Within DFT-HSE06, Mn replacing Cr in MoCr4Pt (F-43m, cubic) (site fraction 1/16) (remark: doubtful: the cell isn't fully relaxed) is found to have an electronic DOS in a window of about ±0.4 eV centered on the Fermi energy of 0.668 states/eV per atom. Within SOGGA, a neutral Ag vacancy (site 2 of 3) in Ag3Cu (P4/nmm, tetragonal) (supercell size: 32 atoms) is found to have an electronic DOS in a window of about ±0.4 eV centered on the Fermi energy of 0.295 states/eV per atom. Ge replacing Al in Ag2AlTeSe4 (P1, triclinic) (site fraction 1/4) was studied in DFT-PBEsol, where its electronic DOS in a window of about ±0.4 eV centered on the Fermi energy equals 0.348 states/eV per atom. VIrAl2 (Fm-3m) was studied in MS1, where its electronic DOS in a window of about ±0.4 eV centered on the Fermi energy equals 0.450 states/eV per atom, its spin polarization near the Fermi level equals 45.67 % and its maximum local spin moment equals 2.342 μB. A neutral Zn-on-Mg antisite defect in ordered CaMg1.5Zn0.5 (R-3m, rhombohedral) (supercell size: 24 atoms) was studied in BEEF-vdW, where its electronic DOS in a window of about ±0.4 eV centered on the Fermi energy equals 0.656 states/eV per atom. Si replacing Al (3-fold site) in La3Al2I2 (P-1, triclinic) (site fraction 1/8) was studied in DFT-HSE06, where its electronic DOS in a window of about ±0.4 eV centered on the Fermi energy equals 0.468 states/eV per atom. Ta replacing Y in YCo2Ga2 (I4/mmm, tetragonal) (site fraction 1/5) was studied in v2-sregTM, where its electronic DOS in a window of about ±0.4 eV centered on the Fermi energy equals 0.670 states/eV per atom. A neutral Ba vacancy in BaSr (P63/mmc) (36-atom cell) was studied in DFT-r2SCAN, where its electronic DOS in a window of about ±0.4 eV centered on the Fermi energy equals 1.496 states/eV per atom. Al replacing Nb in L12 NbRu3 (site fraction 1/8) was studied in DFT-HSE06, where its electronic DOS in a window of about ±0.4 eV centered on the Fermi energy equals 0.835 states/eV per atom. Ag replacing Cu in CuTi2Te4 (I4_1/amd, tetragonal) (site fraction 1/4) was studied in DFT-HSE06 (remark: doubtful: the cells may be in different spin or electronic states, so their differences needn't come from the stated change), where its electronic DOS in a window of about ±0.4 eV centered on the Fermi energy equals 0.198 states/eV per atom, its spin polarization near the Fermi level equals 46.19 %, its M_tot per cell equals 4.338 μB and its maximum local spin moment equals 0.941 μB. Within DFT-PBEsol, a neutral Pd vacancy (8-fold site) in Pd4CuAl3 (P4/mmm) (32-atom cell) is found to have an electronic DOS in a window of about ±0.4 eV centered on the Fermi energy of 0.339 states/eV per atom. Within MGGAC, Ni2ZnSn4 (C2/m, monoclinic) is found to have an electronic DOS in a window of about ±0.4 eV centered on the Fermi energy of 0.342 states/eV per atom. Within DFT-r2SCAN, Ir replacing Rh (next to 1 Au and 6 La) in La6Rh2CoAu (R3, rhombohedral) (site fraction 1/8) is found to have an electronic DOS in a window of about ±0.4 eV centered on the Fermi energy of 0.812 states/eV per atom. Within DFT-PBEsol, a neutral Cu-on-Pd antisite defect (5-fold site) in La2Pd3CuAl4 (P-4m2, tetragonal) (supercell size: 30 atoms) is found to have an electronic DOS in a window of about ±0.4 eV centered on the Fermi energy of 0.715 states/eV per atom. Within DFT (LDA), I substituting for S (6-fold site) in Nb6SnS8 (P-3) (1 in 16) is found to have an electronic DOS in a window of about ±0.4 eV centered on the Fermi energy of 0.354 states/eV per atom. Within DFT-r2SCAN, Pb replacing In (site 3 of 3) in Au2In3Sb (P-4m2, tetragonal) (8.33% Pb doping) is found to have an electronic DOS in a window of about ±0.4 eV centered on the Fermi energy of 0.345 states/eV per atom.